[r2SCAN+rVV10] hydroxylated monoclinic HfO2(-111), with 2.3 terminal OH, 2.3 bridging OH and 2.3 H2O per nm², etch step *Hf + *OH + HBr(g) → *Hf-Br + H2O(g) (HBr turning OH into H2O), 1.31 nm² cell: length of the new Hf-Br bond in the product = 2.77 Å